Simulation summary

Crystal; Case; Theory; Electron effective mass [m₀]
cooperite (PtS); -1.5% uniaxial strain along [001]; DFT-LDA; 1.10